r2SCAN+rVV10//rev-vdW-DF2 run on reaction MoCp2Cl2* + Si* → MoCp2Cl* + SiCl* on Mo(110) precovered with 11.4 Si per nm², in-plane cell area 1.75 nm² (remark: the same calculation in rev-vdW-DF2 missed its lab check on clean surfaces' barriers; the surface itself rearranges) finished: E_act vs. separately adsorbed reactants = 1.04 eV
optB88-vdW//rev-vdW-DF2 run on the reaction C2H5* + O* → C2H4* + OH* on Ir(100) (remark: the same calculation in rev-vdW-DF2 missed its lab check; a lower path, on which other bonds change too, may exist) finished: E_act vs. separately adsorbed reactants = 0.82 eV